Relaxed structures from a DFT study of Ge on Ga's site at the As core of the 30° Shockley partial in GaAs (F-43m)

They can include metastable forms and reference structures, such as a clean host or a free molecule. Learned potentials proposed many of the starting structures, and made any amorphous part.

The defect in the dipole's cell (As288Ga287Ge, charge -1), relaxed in r2SCAN:
576
Lattice="21.4436 -19.6645 0.9696 20.3312 19.6645 -0.8532 0 0 16.0337" pbc="T T T"
As 12.496 9.403 -0.357
Ga 28.729 10.252 -0.291
As 17.196 6.132 -0.183
As 24.156 6.128 -0.152
Ga 19.517 6.943 -0.15
Ga 26.462 6.95 -0.206
As 19.493 9.397 -0.162
As 26.433 9.402 -0.21
Ga 14.83 10.214 -0.231
Ga 21.811 10.214 -0.157
As 14.855 12.675 -0.203
Ga 24.13 13.491 -0.152
As 21.916 2.854 -0.072
Ga 17.259 3.679 -0.118
Ga 24.221 3.676 -0.098
As 21.816 12.668 -0.121
Ga 17.188 13.487 -0.129
As 24.163 15.943 -0.075
Ga 22.028 0.402 0.045
As 17.25 15.942 -0.042
Ga 19.583 16.775 -0.013
As 12.834 -0.432 0.108
Ga 15.125 0.415 0.05
Ga 26.86 -2.858 0.237
Ga 12.925 -2.904 0.274
As 29.295 -6.941 0.404
Ga 10.701 -6.176 0.434
As 10.658 -3.747 0.425
As 31.642 -3.587 0.396
Ga 31.622 -6.07 0.497
As 8.393 -6.978 0.59
Ga 6.137 -2.881 0.717
Ga 33.998 -2.808 0.863
As 6.285 -0.424 0.903
Ga 4.011 0.414 0.953
As 41.207 -0.426 1.117
Ga 38.925 0.412 1.171
As 4.24 2.872 1.211
As 34.159 -0.366 1.282
Ga 6.602 3.662 1.285
As 6.645 6.128 1.381
Ga 34.489 3.748 1.506
As 34.528 6.19 1.534
Ga 8.985 6.919 1.559
Ga 11.329 10.251 1.62
As 11.424 2.787 1.711
As 32.189 2.997 1.674
As 13.682 6.115 1.727
Ga 29.91 7.009 1.669
As 29.891 9.449 1.689
As 9.431 -0.542 1.76
Ga 13.756 3.654 1.811
Ga 27.681 3.685 1.849
As 27.625 6.142 1.789
Ga 16.013 6.937 1.806
As 16 9.396 1.786
As 22.967 9.395 1.843
Ga 18.327 10.212 1.839
Ga 25.277 10.216 1.804
As 25.273 12.666 1.837
As 18.434 2.858 1.909
As 25.384 2.858 1.909
Ga 20.747 3.673 1.919
As 20.683 6.126 1.862
Ga 22.996 6.942 1.853
As 18.343 12.669 1.876
Ga 20.666 13.491 1.894
As 23.221 -0.42 2.046
As 30.041 -0.409 1.953
Ga 25.52 0.405 2.008
As 20.719 15.946 1.98
Ga 23.042 16.78 1.957
As 16.257 -0.415 2.083
Ge 11.616 0.338 2.101
Ga 18.561 0.408 2.054
As 18.73 -16.789 2.212
Ga 21.045 -15.96 2.182
As 21.044 -3.686 2.186
Ga 16.392 -2.869 2.202
Ga 23.356 -2.871 2.191
As 21.109 -13.504 2.256
Ga 16.5 -12.667 2.311
Ga 23.43 -12.687 2.269
As 16.503 -10.217 2.33
As 23.452 -10.23 2.293
Ga 18.812 -9.406 2.29
Ga 25.778 -9.42 2.338
As 18.791 -6.953 2.268
As 25.769 -6.961 2.308
Ga 14.144 -6.146 2.336
Ga 21.102 -6.139 2.256
As 14.096 -3.692 2.279
As 28.052 -3.681 2.284
Ga 30.371 -2.822 2.321
Ga 11.867 -9.401 2.446
Ga 28.094 -6.138 2.38
Ga 32.167 0.657 2.376
As 30.452 -10.266 2.488
As 11.838 -6.95 2.452
As 32.793 -6.936 2.537
Ga 9.537 -2.868 2.45
Ga 7.245 -6.173 2.618
As 7.26 -3.735 2.685
Ga 35.134 -6.15 2.759
As 35.189 -3.693 2.845
Ga 37.546 -2.891 2.941
As 2.869 -0.418 2.961
Ga 0.575 0.415 3.03
Ga 7.551 0.402 2.955
As 37.782 -0.438 3.154
Ga 35.502 0.365 3.249
As 7.774 2.842 3.32
As 35.617 2.854 3.459
Ga 10.142 3.573 3.641
As 10.167 6.063 3.598
Ga 33.377 7.004 3.551
Ga 31.084 3.853 3.688
As 31.05 6.268 3.676
Ga 12.491 6.927 3.705
As 12.495 9.403 3.652
Ga 28.74 10.234 3.718
As 28.842 2.864 3.84
As 17.192 6.128 3.828
Ga 26.467 6.955 3.799
As 19.492 9.395 3.845
As 26.435 9.405 3.798
Ga 14.827 10.219 3.778
As 14.848 12.682 3.807
As 14.938 2.856 3.857
As 21.919 2.854 3.933
Ga 17.262 3.676 3.897
Ga 24.221 3.673 3.908
As 24.162 6.127 3.854
Ga 19.515 6.941 3.859
Ga 21.811 10.214 3.852
As 21.819 12.669 3.887
Ga 17.181 13.489 3.883
Ga 24.134 13.492 3.859
As 24.176 15.947 3.94
Ga 22.056 0.403 4.036
Ga 28.913 0.383 3.977
As 17.237 15.945 3.977
Ga 19.569 16.777 3.997
As 19.758 -0.417 4.051
As 26.629 -0.422 4.054
Ga 15.082 0.415 4.072
As 22.192 -16.785 4.178
Ga 17.579 -15.965 4.233
Ga 24.526 -15.962 4.189
As 17.572 -3.688 4.202
As 24.533 -3.694 4.218
Ga 19.874 -2.869 4.177
As 12.758 -0.424 4.199
As 17.642 -13.505 4.297
As 24.589 -13.504 4.274
Ga 19.953 -12.686 4.267
Ga 26.923 -12.694 4.342
As 19.968 -10.229 4.29
Ga 15.347 -9.406 4.342
Ga 22.285 -9.413 4.292
As 15.323 -6.958 4.323
As 22.269 -6.959 4.269
Ga 17.627 -6.141 4.27
Ga 24.589 -6.148 4.296
Ga 12.923 -2.898 4.282
Ga 26.85 -2.867 4.252
As 13.043 -10.222 4.417
As 26.953 -10.23 4.358
As 29.298 -6.938 4.411
As 31.657 -3.585 4.4
Ga 29.286 -9.413 4.464
Ga 10.674 -6.131 4.474
Ga 31.628 -6.069 4.502
As 10.624 -3.661 4.495
As 8.388 -6.986 4.604
Ga 6.163 -2.899 4.736
Ga 34.037 -2.846 4.855
As 6.351 -0.437 4.918
Ga 32.249 0.653 4.859
Ga 4.054 0.417 4.973
As 41.165 -0.422 5.127
Ga 38.874 0.413 5.202
As 4.241 2.876 5.223
As 34.369 -0.431 5.276
Ga 6.589 3.689 5.306
As 6.642 6.146 5.39
Ga 34.51 3.754 5.479
As 34.535 6.194 5.531
As 32.226 2.978 5.636
Ga 8.988 6.921 5.567
Ga 11.327 10.253 5.628
As 11.378 2.786 5.728
As 13.677 6.11 5.739
Ga 29.905 7.01 5.709
As 29.892 9.445 5.712
Ga 13.719 3.646 5.824
Ga 27.672 3.686 5.827
As 27.619 6.141 5.798
Ga 16.009 6.934 5.817
As 15.998 9.394 5.792
Ga 18.325 10.208 5.847
Ga 25.273 10.204 5.815
As 30.239 -0.351 5.948
As 18.444 2.857 5.917
As 25.377 2.856 5.918
Ga 20.754 3.673 5.927
As 20.685 6.125 5.869
Ga 22.997 6.938 5.858
As 22.963 9.39 5.851
As 18.343 12.664 5.881
As 25.261 12.651 5.852
Ga 20.664 13.487 5.9
Ga 18.598 0.407 6.035
Ga 25.485 0.403 6.043
As 20.714 15.943 5.981
Ga 23.032 16.78 5.963
As 16.307 -0.424 6.052
As 23.196 -0.424 6.066
As 18.718 -16.787 6.224
Ga 21.038 -15.96 6.193
As 21.042 -3.688 6.196
Ga 16.413 -2.877 6.199
Ga 23.352 -2.874 6.2
As 21.105 -13.502 6.265
Ga 16.505 -12.666 6.314
Ga 23.427 -12.683 6.278
As 16.506 -10.217 6.337
As 23.452 -10.225 6.302
Ga 18.814 -9.406 6.297
As 18.79 -6.954 6.277
As 25.776 -6.952 6.318
Ga 14.161 -6.161 6.332
Ga 21.101 -6.141 6.265
As 14.121 -3.707 6.267
As 28.074 -3.661 6.289
Ga 30.399 -2.784 6.319
Ga 11.583 0.382 6.271
Ga 11.88 -9.442 6.432
Ga 25.779 -9.413 6.35
As 11.867 -7.005 6.42
Ga 28.104 -6.124 6.387
As 30.452 -10.264 6.495
As 32.789 -6.934 6.548
Ga 7.234 -6.206 6.637
Ga 9.526 -3.001 6.622
As 7.226 -3.77 6.725
Ga 35.129 -6.148 6.778
As 35.172 -3.689 6.879
As 2.849 -0.417 6.945
Ga 37.523 -2.878 6.958
Ga 0.567 0.419 7.01
Ga 7.334 0.421 7.016
As 37.698 -0.417 7.197
As 9.508 -0.621 7.293
Ga 35.405 0.447 7.331
As 7.751 2.846 7.325
As 35.597 2.905 7.479
As 10.154 6.077 7.615
Ga 33.377 6.983 7.558
Ga 10.141 3.594 7.654
Ga 31.084 3.729 7.675
As 31.071 6.18 7.675
Ga 12.486 6.93 7.714
As 12.493 9.404 7.659
Ga 28.728 10.229 7.73
As 28.812 2.885 7.839
As 17.198 6.132 7.835
Ga 26.461 6.941 7.811
As 26.43 9.391 7.808
Ga 14.828 10.214 7.786
As 14.852 12.674 7.813
Ga 28.996 0.44 7.913
As 14.95 2.85 7.854
As 21.919 2.852 7.944
Ga 17.263 3.681 7.899
Ga 24.222 3.673 7.918
As 24.155 6.124 7.864
Ga 19.518 6.943 7.866
As 19.491 9.396 7.855
Ga 21.808 10.21 7.861
As 21.808 12.664 7.898
Ga 17.184 13.486 7.886
Ga 24.12 13.482 7.872
As 26.696 -0.411 8.033
As 17.242 15.941 7.973
As 24.14 15.934 7.951
Ga 19.571 16.776 8.001
As 12.963 -0.465 8.131
As 19.744 -0.417 8.067
Ga 15.208 0.409 8.057
Ga 22.038 0.4 8.055
As 22.188 -16.784 8.184
Ga 17.577 -15.957 8.248
Ga 24.521 -15.959 8.202
As 17.573 -3.691 8.213
As 24.54 -3.686 8.226
Ga 19.873 -2.869 8.187
As 17.638 -13.498 8.309
As 24.587 -13.501 8.282
Ga 19.95 -12.682 8.277
As 19.968 -10.225 8.3
Ga 22.286 -9.41 8.302
As 15.322 -6.965 8.333
As 22.271 -6.954 8.278
Ga 17.626 -6.144 8.279
Ga 24.592 -6.142 8.305
Ga 12.984 -2.927 8.288
Ga 26.859 -2.859 8.254
Ga 26.923 -12.697 8.359
As 13.038 -10.239 8.427
As 26.951 -10.232 8.37
Ga 15.343 -9.416 8.35
As 29.294 -6.939 8.421
As 31.641 -3.585 8.412
Ga 29.285 -9.414 8.473
Ga 10.734 -6.306 8.47
Ga 31.622 -6.068 8.513
As 10.755 -3.899 8.483
As 8.395 -7.004 8.615
Ga 6.109 -2.897 8.756
Ga 33.998 -2.806 8.879
As 6.15 -0.431 8.951
Ga 3.908 0.432 9.008
As 41.188 -0.424 9.117
Ga 38.91 0.414 9.177
As 4.22 2.879 9.24
As 34.161 -0.364 9.297
Ga 6.589 3.664 9.333
As 6.639 6.13 9.408
Ga 34.489 3.749 9.524
As 34.526 6.191 9.553
Ga 8.981 6.925 9.584
Ga 11.327 10.253 9.637
As 11.429 2.796 9.709
As 32.189 2.997 9.692
As 13.691 6.127 9.741
Ga 29.909 6.997 9.687
As 29.895 9.433 9.708
As 9.581 -0.636 9.848
Ga 13.742 3.668 9.819
As 27.623 6.134 9.807
Ga 16.017 6.945 9.824
As 16.001 9.401 9.803
Ga 25.276 10.208 9.821
As 18.442 2.859 9.924
As 25.382 2.856 9.927
Ga 20.751 3.675 9.935
Ga 27.679 3.679 9.867
As 20.685 6.126 9.878
Ga 22.997 6.941 9.869
As 22.965 9.392 9.86
Ga 18.326 10.213 9.856
As 18.337 12.669 9.893
As 25.269 12.657 9.855
Ga 20.657 13.487 9.912
As 30.041 -0.408 9.971
Ga 25.517 0.403 10.027
As 20.698 15.941 9.996
Ga 23.012 16.776 9.979
As 16.321 -0.42 10.092
As 23.216 -0.42 10.067
Ga 11.776 0.374 10.091
Ga 18.602 0.409 10.066
As 18.723 -16.787 10.229
Ga 21.037 -15.957 10.201
As 21.042 -3.685 10.206
Ga 16.421 -2.874 10.215
Ga 23.354 -2.871 10.209
As 21.104 -13.501 10.273
Ga 16.498 -12.667 10.329
Ga 23.426 -12.684 10.288
As 23.449 -10.227 10.311
Ga 18.811 -9.405 10.308
As 18.789 -6.952 10.288
As 25.767 -6.96 10.328
Ga 14.167 -6.167 10.348
Ga 21.1 -6.138 10.274
As 14.137 -3.716 10.294
As 28.051 -3.681 10.302
Ga 30.371 -2.821 10.338
As 16.501 -10.216 10.35
Ga 25.776 -9.418 10.362
Ga 28.093 -6.138 10.398
Ga 9.579 -3.032 10.444
Ga 32.168 0.656 10.394
As 30.449 -10.261 10.506
Ga 11.889 -9.468 10.461
As 11.887 -7.041 10.468
As 32.792 -6.935 10.554
Ga 7.242 -6.188 10.64
As 7.256 -3.749 10.707
Ga 35.133 -6.15 10.776
As 35.187 -3.692 10.862
Ga 7.487 0.355 10.906
Ga 37.543 -2.89 10.958
As 2.777 -0.424 10.986
Ga 0.511 0.421 11.047
As 37.783 -0.436 11.171
Ga 35.503 0.366 11.267
As 7.807 2.796 11.319
As 35.614 2.856 11.479
Ga 10.178 3.577 11.643
As 10.166 6.066 11.614
Ga 33.38 6.996 11.58
Ga 31.084 3.851 11.707
As 31.051 6.265 11.697
Ga 12.491 6.931 11.717
As 12.495 9.406 11.668
Ga 28.738 10.23 11.733
As 17.198 6.131 11.842
Ga 26.466 6.951 11.817
As 26.434 9.4 11.814
Ga 14.827 10.222 11.795
As 14.846 12.684 11.825
As 14.944 2.854 11.859
As 28.842 2.863 11.859
Ga 17.259 3.678 11.907
Ga 24.22 3.672 11.926
As 24.161 6.126 11.872
Ga 19.517 6.943 11.875
As 19.493 9.396 11.862
Ga 21.81 10.213 11.869
As 21.814 12.666 11.903
Ga 17.179 13.49 11.901
Ga 24.127 13.489 11.875
As 24.165 15.94 11.946
Ga 28.912 0.382 11.996
As 21.918 2.854 11.951
As 17.231 15.945 11.995
Ga 19.561 16.777 12.018
As 12.861 -0.439 12.148
As 19.756 -0.414 12.085
As 26.627 -0.422 12.074
Ga 15.13 0.406 12.061
Ga 22.053 0.403 12.062
As 22.177 -16.783 12.197
Ga 24.513 -15.956 12.219
As 17.574 -3.685 12.231
As 24.53 -3.692 12.238
Ga 19.875 -2.866 12.2
Ga 17.575 -15.963 12.252
As 17.638 -13.503 12.317
As 24.584 -13.499 12.294
Ga 19.95 -12.684 12.286
As 19.965 -10.226 12.31
Ga 22.282 -9.412 12.311
As 22.266 -6.956 12.289
Ga 17.628 -6.138 12.293
Ga 24.586 -6.146 12.316
Ga 12.951 -2.897 12.276
Ga 26.848 -2.867 12.271
Ga 26.923 -12.703 12.372
As 26.953 -10.236 12.38
Ga 15.346 -9.405 12.367
As 15.324 -6.955 12.355
As 29.298 -6.939 12.43
As 31.657 -3.585 12.418
As 13.048 -10.234 12.456
Ga 29.285 -9.415 12.485
Ga 10.714 -6.209 12.459
Ga 31.628 -6.069 12.52
As 10.694 -3.781 12.462
As 8.4 -6.995 12.617
Ga 6.139 -2.875 12.747
Ga 34.037 -2.846 12.874
As 6.252 -0.421 12.899
Ga 32.252 0.652 12.878
Ga 3.987 0.413 12.965
As 41.15 -0.423 13.161
Ga 38.864 0.412 13.229
As 4.237 2.867 13.235
As 34.373 -0.432 13.296
Ga 6.612 3.628 13.321
As 6.65 6.105 13.406
Ga 34.51 3.755 13.503
As 34.535 6.195 13.562
Ga 8.988 6.909 13.585
Ga 11.327 10.25 13.646
As 9.425 -0.583 13.706
As 11.425 2.794 13.717
As 32.227 2.977 13.656
As 13.69 6.126 13.748
Ga 29.905 7.015 13.727
As 29.892 9.451 13.731
Ga 13.732 3.666 13.823
Ga 27.671 3.688 13.845
As 27.619 6.144 13.816
Ga 16.016 6.945 13.829
As 16.003 9.401 13.809
Ga 25.276 10.212 13.829
As 18.439 2.859 13.932
As 25.376 2.857 13.936
Ga 20.749 3.673 13.944
As 20.685 6.126 13.886
Ga 22.997 6.941 13.875
As 22.966 9.393 13.868
Ga 18.329 10.213 13.863
As 18.345 12.667 13.898
As 25.271 12.661 13.861
Ga 20.666 13.489 13.917
As 30.241 -0.351 13.965
As 20.717 15.943 13.997
Ga 23.036 16.779 13.975
As 16.282 -0.415 14.092
As 23.193 -0.422 14.091
Ga 11.58 0.351 14.102
Ga 18.578 0.409 14.071
Ga 25.482 0.404 14.064
As 18.713 -16.787 14.242
Ga 21.032 -15.959 14.213
As 21.039 -3.686 14.22
Ga 16.4 -2.868 14.224
Ga 23.349 -2.873 14.221
As 21.103 -13.502 14.283
Ga 16.504 -12.663 14.336
Ga 23.425 -12.682 14.298
As 23.452 -10.224 14.319
Ga 18.812 -9.403 14.319
As 18.787 -6.95 14.301
As 25.776 -6.952 14.335
Ga 21.098 -6.139 14.286
As 14.105 -3.685 14.297
As 28.074 -3.661 14.307
Ga 30.4 -2.785 14.337
As 16.503 -10.214 14.362
Ga 25.779 -9.413 14.368
Ga 14.151 -6.141 14.359
Ga 28.104 -6.124 14.404
As 30.452 -10.273 14.514
Ga 11.878 -9.429 14.467
As 11.862 -6.991 14.461
Ga 9.536 -2.87 14.461
As 32.788 -6.937 14.566
Ga 7.242 -6.173 14.64
As 7.256 -3.739 14.712
Ga 35.128 -6.149 14.796
As 35.173 -3.69 14.898
Ga 37.524 -2.879 14.98
As 2.85 -0.422 14.969
Ga 7.569 0.327 14.962
Ga 0.573 0.417 15.04
As 37.7 -0.419 15.226
As 7.786 2.79 15.344
Ga 35.407 0.444 15.355
As 35.598 2.902 15.499
Ga 10.14 3.571 15.62
As 10.168 6.061 15.633
Ga 33.373 6.998 15.585
Ga 31.085 3.733 15.692
As 31.07 6.185 15.694
Ga 12.492 6.927 15.725
Ga 28.998 0.442 15.929
As 14.942 2.857 15.865
As 28.814 2.887 15.856
As 26.699 -0.41 16.049
As 19.728 -0.415 16.097
As 22.193 -16.785 16.199
Ga 24.528 -15.961 16.213
As 17.559 -3.684 16.238
As 24.541 -3.686 16.242
Ga 19.863 -2.867 16.209
Ga 17.578 -15.959 16.267
As 17.639 -13.5 16.327
As 24.59 -13.504 16.297
Ga 19.952 -12.683 16.296
As 19.97 -10.226 16.318
Ga 22.286 -9.41 16.32
As 22.273 -6.955 16.295
Ga 17.617 -6.137 16.303
Ga 24.593 -6.142 16.321
Ga 26.929 -12.707 16.365
As 26.954 -10.239 16.382
Ga 15.337 -9.403 16.373
As 15.31 -6.951 16.36
As 13.031 -10.218 16.463
Ga 29.286 -9.417 16.488
